{"compound": "α-cristobalite SiO2(101) with 4.9 OCH3 per nm²", "system": "etch step (*O)3Si(OCH3) + HF(g) → (*O)3SiF + CH3OH(g) (HF replacing OCH3), 1.63 nm² cell", "method": "transition-state theory on RPBE//r2SCAN+rVV10", "remark": "r2SCAN+rVV10 missed its lab check on barriers", "log10 of the elementary-step rate per free surface site in s⁻¹ from the gas at p = 1 Torr and T = 25 °C": -18.0, "log10 of the elementary-step rate per free surface site in s⁻¹ from the gas at p = 1 Torr and T = 250 °C": -9.4, "log10 of the elementary-step rate per free surface site in s⁻¹ from the gas at p = 1 Torr and T = 600 °C": -4.8}